{"compound": "CrN2", "space_group": "P-6m2", "method": "r²SCAN", "K/G": 1.37, "longitudinal wave speed cL [km s⁻¹]": 11.0, "shear sound velocity [km s⁻¹]": 6.67, "mean acoustic wave velocity [km s⁻¹]": 7.36, "ΘD [K]": 1107, "minimum lattice thermal conductivity κ_min [W/mK]": 3.4}
{"compound": "Ca2Cu2Zn3 intermetallic", "space_group": "C2/m", "method": "r²SCAN", "remark": "metallic, and in good metals electrons carry most of the heat", "K/G": 2.11, "longitudinal wave speed cL [km s⁻¹]": 4.35, "shear sound velocity [km s⁻¹]": 2.34, "mean acoustic wave velocity [km s⁻¹]": 2.61, "ΘD [K]": 292, "minimum lattice thermal conductivity κ_min [W/mK]": 0.71}
{"compound": "Sc6FeZn5 intermetallic", "space_group": "Immm", "method": "r²SCAN", "remark": "metallic, and in good metals electrons carry most of the heat", "K/G": 1.67, "longitudinal wave speed cL [km s⁻¹]": 5.35, "shear sound velocity [km s⁻¹]": 3.09, "mean acoustic wave velocity [km s⁻¹]": 3.43, "ΘD [K]": 389, "minimum lattice thermal conductivity κ_min [W/mK]": 0.93}
{"compound": "Zr2Cu2Al intermetallic", "space_group": "Cmmm", "method": "r²SCAN", "remark": "metallic, and in good metals electrons carry most of the heat", "K/G": 2.48, "longitudinal wave speed cL [km s⁻¹]": 5.28, "shear sound velocity [km s⁻¹]": 2.70, "mean acoustic wave velocity [km s⁻¹]": 3.03, "ΘD [K]": 352, "minimum lattice thermal conductivity κ_min [W/mK]": 0.90}
{"compound": "VNi4Zn intermetallic", "space_group": "C2/m", "method": "r²SCAN", "remark": "metallic, and in good metals electrons carry most of the heat", "K/G": 2.65, "longitudinal wave speed cL [km s⁻¹]": 5.98, "shear sound velocity [km s⁻¹]": 3.00, "mean acoustic wave velocity [km s⁻¹]": 3.36, "ΘD [K]": 448, "minimum lattice thermal conductivity κ_min [W/mK]": 1.3}
{"compound": "BrCuLaNb2O7", "space_group": "P4/mmm", "method": "r²SCAN", "K/G": 2.73, "longitudinal wave speed cL [km s⁻¹]": 6.56, "shear sound velocity [km s⁻¹]": 3.25, "mean acoustic wave velocity [km s⁻¹]": 3.65, "ΘD [K]": 443, "minimum lattice thermal conductivity κ_min [W/mK]": 1.2}
{"compound": "SrLaIr intermetallic", "space_group": "P21/m", "method": "r²SCAN", "remark": "metallic, and in good metals electrons carry most of the heat", "K/G": 3.10, "longitudinal wave speed cL [km s⁻¹]": 2.81, "shear sound velocity [km s⁻¹]": 1.33, "mean acoustic wave velocity [km s⁻¹]": 1.50, "ΘD [K]": 140, "minimum lattice thermal conductivity κ_min [W/mK]": 0.30}
{"compound": "LaTi2Al20 intermetallic", "space_group": "Fd-3m", "method": "r²SCAN", "remark": "metallic, and in good metals electrons carry most of the heat", "K/G": 1.36, "longitudinal wave speed cL [km s⁻¹]": 7.49, "shear sound velocity [km s⁻¹]": 4.57, "mean acoustic wave velocity [km s⁻¹]": 5.04, "ΘD [K]": 583, "minimum lattice thermal conductivity κ_min [W/mK]": 1.4}